Simulation summary

Crystal, Symmetry, Case, Method, Remark, Result
"amorphous Si2N2O with 1.7 × 10¹⁴ NH2/cm², 3.4 × 10¹⁴ OH/cm² and 3.4 × 10¹⁴ NH/cm²", -, "etch step (*O)2Si(OH)2 + H2O(g) → (*O)Si(OH)3 + *OH (H2O breaking the Si-O back bond; once the site has reacted with 1 H2O), at the silicon atom originally bound to oxygen at 1.60, 1.63, 1.63 and 1.63 Å, with the 1.60 Å bond being cleaved, 1.18 nm² slab model", r²SCAN+rVV10, "not checked against measurements; one patch of a glass that a learned potential made; one site of one small amorphous model; the surface is metastable, as it has a lower form", "adsorption energy before reaction (negative if bound) -0.80 eV; reaction energy (from the separated reactants to the product, at the best site found) -1.04 eV"
gaseous TeO2Cl, -, name: chlorodioxotellurium, binary-encounter-Bethe (BEB) theory on G0W0 levels//ωB97X-D3(BJ), not checked against measurements, total electron-impact ionization cross section at 100 eV 10.3 Å²; total electron-impact ionization cross section at 200 eV 8.37 Å²; total electron-impact ionization cross section at 500 eV 4.98 Å²; total electron-impact ionization cross section at 1000 eV 3.03 Å²
clean Si-Co-Si trilayer-terminated CoSi2(111), -, "Cl atom (bonded to Mo) of intact adsorbed MoCl5, 0.91 nm⁻² coverage", r²SCAN ΔSCF on r²SCAN+rVV10 geometries, "not checked against measurements; at best metastable, as a reacted form is lower", "initial-state part of the Cl 2p3/2 shift (relative to Cl bonded to H in gaseous HCl, after adding the adsorbate-free surface's work function) -0.96 eV"
WN, Pm-3m, Pd migration by the interstitial mechanism, r²SCAN, -, Bader charge of Pd (in the lowest state) 0.33 e; magnetic moment of Pd (in the lowest state) 0.24 μB; relaxation volume (in the lowest state) 9.6 Å³; shortest Pd-N distance (in the lowest state) 2.09 Å
θ-Al2O3, No. 12, "S in an interstitial position, in the energetically most favorable arrangement on its migration route", GGA-PBEsol, not checked against measurements, "lowest principal value of the elastic dipole (positive if it expands the crystal) (charge -2, Fermi level at the valence band top) 3.6 eV; middle principal value of the elastic dipole (positive if it expands the crystal) (charge -2, Fermi level at the valence band top) 28.7 eV; highest principal value of the elastic dipole (positive if it expands the crystal) (charge -2, Fermi level at the valence band top) 39.9 eV"
single Nb adatom on suspended single-layer 1H-MoS2 in which one vertical S pair is replaced by O, -, -, r²SCAN+rVV10, this method missed its lab check; a lower state that displaces an atom of the sheet isn't counted, "binding energy (at its deepest site, against the free atom, positive if bound) 3.30 eV; energy relative to bulk Nb (at its deepest site) 3.46 eV; energy relative to an adatom on the pristine sheet (at its deepest site) -0.64 eV"
HfSiO4, No. 141, "Ni replacing Hf, charge 0, spin 1, about C1 symmetry, nucleus: O with 1 Si at 1.63 Å, 1 Hf at 2.06 Å and 1 Ni at 2.14 Å, 2.14 Å from the atom with the most spin", HSE, "the sign means little, as η is near 1", quadrupole coupling eQVzz/h of ¹⁷O 3.36 MHz; field-gradient asymmetry η 0.93
Nb-site Zn in amorphous NbN, -, averaged over sites, RPBE on r²SCAN geometries, not checked against measurements; a learned potential made the glass; only 1 site gave a value; sites were chosen for an easy hop of the host's atom, binding energy to a neighbouring Nb vacancy (positive if they attract) 0.02 eV; barrier to hop into a neighbouring Nb vacancy 0.13 eV; activation energy of the vacancy hop relative to Nb's own (barrier difference less binding) -1.97 eV
clean (001) face of TiSi2 in the C54 structure, -, "N atom (bonded to 2 C and Si) of intact adsorbed SiH3(NiPr2), 0.64 nm⁻² coverage", PBEsol ΔSCF on r²SCAN+rVV10 geometries, "its lab check passed, but had no case like this; the thin slab distorts; the surface is metastable, as it has a lower form; a bond of the surface opens", "core-level N 1s binding energy (from the Fermi level, calibrated to one measured line) 398.15 eV"
gaseous Ga(CH2Ph)Cl2, -, name: (benzyl)dichlorogallium, binary-encounter-Bethe (BEB) theory on Hartree-Fock orbitals with an ωB97M-V threshold, this method missed its lab check, peak total electron-impact ionization cross section 23.1 Å²
wurtzite GaN, No. 186, "pair made of Mg replacing Ga and Be replacing Ga, charge -1, spin 1/2, about C1 symmetry, nucleus: N with 1 Be at 1.83 Å and 3 Ga at 1.94 to 1.96 Å, 2.79 Å from the atom with the most spin", r²SCAN on HSE06 geometries, "the sign means little, as η is near 1", quadrupole coupling eQVzz/h of ¹⁴N -0.63 MHz
zinc blende GaN with Sr on 12.5% of the cation sites and Zr on 12.5% of the cation sites, -, "stress-free, one quasi-random Ga36Sr6Zr6N48 cell", r²SCAN+rVV10, not checked against measurements; sensitive to the k-mesh or electronic state, energy relative to the wurtzite phase 42.6 meV per formula unit
"W(CO)6 on Ge(100)-(2×1) where every dimer carries one OH on one atom and one H on the other, the OH always on the same side of the row", -, "molecular adsorption, coverage 0.78 nm⁻²", r²SCAN+rVV10, -, deformation energy of the surface 0.05 eV; deformation energy of the adsorbate 0.02 eV; interaction energy of the deformed adsorbate and surface -0.65 eV; nonlocal dispersion term of the adsorption energy -0.43 eV
amorphous phase of MgAl2O4, -, "one H2 molecule, at the minimum-energy site of one simulation cell, centre 2.34 Å from the closest atom of the guest-free glass, closest contact H···O = 2.23 Å", rev-vdW-DF2 on r²SCAN+rVV10 geometries, not checked against measurements; a learned potential made the glass, "solution energy (from the free gas, negative if bound) -0.03 eV"
β-Si3N4(0001) with surface densities of 6.0 NH2/nm² and 6.0 NH/nm², -, "etch step (*N)2(*NH)Si(NH2) + HF(g) → (*N)(*NH)SiF(NH2) + *NH (HF breaking the Si-N back bond (to *N), with a neighbouring group of the surface as the proton's relay), 1.50 nm² surface cell", r²SCAN+rVV10, this method missed its lab check on barriers, reverse barrier 1.47 eV
bixbyite In2O3, -, "Re replacing In, In site, CN = 6 (O), d_avg = 2.19 Å, M = 0 μB (q = +4), 1 μB (q = +3)", HSE, -, mass-weighted displacement ΔQ between the charge states (+4/+3) 1.74 amu^½ Å; largest displacement of an atom between the charge states (+4/+3) 0.09 Å
α-cristobalite SiO2(101) surface with 4.9 single silanol groups per nm², -, "band of the C-C stretch of CH bonded to two C and Hf (mixed with the bend of CH bonded to two C and Hf; 2 modes per cell) at the reacting site after the step O-H* + HfCp(NMe2)3 → O-Hf(C5H5)(NMe2)2* + HNMe2, cell area 1.6 nm²", GGA-PBEsol, not checked against measurements; the product may have lower forms, "infrared intensity (per cell, field normal to the surface) 0.2 km/mol"
"adsorbed Co(CO)2 on CoAl(110) (mixed Al/Co termination, AlCl precoverage 5.5 nm⁻²)", -, surface cell area 0.91 nm², optB88-vdW//rev-vdW-DF2, "the same calculation in rev-vdW-DF2 missed its lab check on clean surfaces; the layer rearranges into a higher form than its reference, and a lower one may exist; a ligand is bound by another atom than usual", change in adsorption energy from the clean surface (positive if weaker) -0.42 eV
Nb, No. 229, "unsupported 3.99-nm-thick nanosheet with (110) faces, made, 17-layer slab at 300 K, current in the [1-1-1] direction", r²SCAN, not checked against measurements; a lower magnetic state may have been missed, ballistic conductance per width 77.5 G₀/nm; ballistic conductance per cross-sectional area 1.50 ×10¹⁵ S/m²; ratio to the bulk's ballistic conductance per area 0.813; ratio to the bulk's conductivity (at the same constant relaxation time) 0.693
reaction Ru(chd)(CO)3* → Ru(CO)3* + chd* on Al-terminated RuAl(100) precovered with 6.2 CH3 per nm², -, "1.61 nm² cell, chd: 1,3-cyclohexadiene", RPBE//rev-vdW-DF2, "DFT didn't follow the whole path; the reactant is unbound in this method, so this means little", activation barrier from the adsorbed reactant 2.30 eV
interstitial H near the Al2O3–GaAs(001) interface (As-terminated GaAs), -, "7.3 Å into the GaAs from interface 2, the lower As-terminated (001) face of GaAs against Al2O3, bonded to 1 As + 1 Ga at charge +1, bonded to 1 Ga at charge -1, Fermi level at the VBM of GaAs, against H2 molecules", HSE, one site in one model; its depth differs with its charge; not checked against measurements, formation energy (charge -1) 2.41 eV
the aqueous cleavage of the Ga-N bond of [Ga(OH)3-NH2]⁻ (a cluster model of GaN in an alkali) by H3PO4, -, "3 further explicit waters, etchant at 1 mol/L, a path on which the metal first binds the new group", PBE0-D3(BJ)/SMD//B3LYP-D4, "this method missed its lab check; the metal has fewer neighbors than in many solids, so may react far more easily than its film; the metal may hold too few waters; ωB97M-V's barriers on metals are below measured ones", "Gibbs energy barrier at 25 °C (largest rise from the reactants or any minimum reached first) 34.9 kJ/mol; log10 of the Eyring rate per bond in s⁻¹ (25 °C, 1 mol/L of etchant) 6.7"
uncovered (111) face of aluminum, -, "C atom (in C4H10AlO; bonded to H, O and 2 C) of the adsorbed product of the step AlMe2(OiPr) → AlMe(OiPr)* + Me*, 0.91 nm⁻² coverage", PBEsol ΔSCF on r²SCAN+rVV10 geometries, "its lab check passed, but had no case like this; the product may have lower forms", "core-level C 1s binding energy (from the Fermi level, calibrated to one measured line) 286.86 eV"
Ta(110) with its terrace covered by 0.8 Cl per nm², -, "etch step *TaOCl + *Cl → TaOCl2(g) (the Ta is an adatom, and takes Cl from the terrace), 1.23 nm² surface cell", rev-vdW-DF2//r²SCAN+rVV10, not checked against measurements; a higher saddle may lie on the way, activation barrier 0.78 eV; reverse barrier (from the adsorbed products) 0.18 eV
interstitial O near the interface of SiO2 on the polar faces of 4H-SiC, -, "SiO2/4H-SiC interface 1 (Si face, (0001)), 7.2 Å into the 4H-SiC, bonded to 1 C and 2 Si for q = +2, to 4 Si for q = -2", HSE, one site in one model; shallow levels aren't counted; its depth differs with its charge, stable charge with the Fermi level at the VBM of 4H-SiC 1 e; stable charge with the Fermi level at the CBM of 4H-SiC -2 e
rhombohedral Bi2Se3, R-3m, La on Bi's site, r²SCAN+rVV10, -, Bader charge of the La atom (defect charge 0) 1.82 e
the reaction Rh(hfac)(CO)2(g) + 5/2 H2(g) → Rh(s) + 2 CF3CHO(g) + 2 CO(g) + CH4(g), -, hfac: hexafluoroacetylacetonate, rev-vdW-DF2, "this method missed its lab check, putting depositions too far uphill", electronic reaction energy 1.01 eV; reaction free energy with each gas at 1 bar (200 °C) -0.38 eV; reaction free energy with each gas at 1 bar (300 °C) -0.70 eV; reaction free energy with each gas at 1 bar (400 °C) -1.02 eV
"Si(100)-(2×1), with one Br on each dimer atom", -, "etch step (*Si)2(*SiBr)SiBr + MeOH(g) → (*Si)2(*SiBr)Si(OCH3) + HBr(g) (MeOH replacing Br), 1.18 nm² cell", HSE06-D3(BJ)//r²SCAN+rVV10 with a CCSD(T) cluster correction, not checked against measurements, "adsorption energy before reaction (negative if bound) -0.21 eV; reaction energy (from the separated reactants to the separated products) 0.13 eV; reaction energy (from the separated reactants to the adsorbed products, before desorption) -0.10 eV; desorption energy of the gaseous product 0.23 eV"
HfZrO4, Pc, "La on Zr's site next to W on Hf's site, polar orthorhombic phase, Hf and Zr in alternate (001) planes, charge 0, spin 1/2, about C1 symmetry, nucleus: Zr with 7 O at 2.03 to 2.26 Å, 3.46 Å from the atom with the most spin", PBEsol on HSE06 geometries, hardly checked against measurements for such a metal; the isotropic part is numerically unsure by about 3 MHz; the isotropic part lacks core polarization, isotropic ⁹¹Zr hyperfine coupling a -8.40 MHz
Zn_Al defect near the interface between amorphous Al2O3 and the amorphous InGa3Zn2O8 beneath it, -, "0.7 Å into the amorphous Al2O3 from interface 1, at a site bonded to 6 O, Fermi level at the VBM of amorphous InGa3Zn2O8, against hcp Zn and fcc Al", HISS, one site in one model; a hybrid's energy for a metal is a doubtful reference; not checked against measurements, formation energy (charge 0) 6.67 eV; formation energy (charge -1) 7.59 eV
clean RuO2(110) surface, -, "ordered monolayer of the alcohol C4H10O (R-OH → RO* + H*, R = butyl, H* on a surface anion), grafting density 5.1 molecules/nm², 2 per simulation cell", r²SCAN+rVV10 on rev-vdW-DF2 geometries, "this kind of calculation missed its lab check; r2SCAN+rVV10's magnetism here may be an artefact; such changes were mostly too negative; protons moved, so the layer isn't quite the equation's product; without spin, though the layer may be magnetic", change in work function on coating -1.29 eV
wurtzite BeO, -, "missing O atom, spin-polarized, total moment 0 μB at charge state 0 and 1 μB at charge state -1", HSE, one charge is never the lowest (negative U); such values missed their lab check, "relaxation energy (charge 0, from the geometry of charge -1) 1.62 eV; Huang Rhys factor (charge 0, from the geometry of charge -1) 19; effective phonon energy (charge 0, along the 0/-1 configuration coordinate) 77 meV; relaxation energy (charge -1, from the geometry of charge 0) 1.38 eV; Huang Rhys factor (charge -1, from the geometry of charge 0) 16; effective phonon energy (charge -1, along the 0/-1 configuration coordinate) 75 meV"